Calculated properties

Si₃N₄(0001) (β phase, NH₂: 6.0 nm⁻², NH: 6.0 nm⁻²), Si atom (in C4H12NSi; bonded to N and 2 C, and to N of the surface) of the adsorbed product of the step N-H* + SiMe2(NMe2)2 → N-SiMe2(NMe2)* + HNMe2, adsorption density 0.67 nm⁻² / r2SCAN+rVV10 (remark: the product may have lower forms) / Si-N bond distance: 1.74 Å / shortest Si–C bond: 1.87 Å / length of the longest silicon–carbon bond: 1.88 Å / interatomic distance of the Si-N bond (adsorbate to substrate): 1.72 Å / z − z(top heavy atom of the adsorbate-free surface): 1.7 Å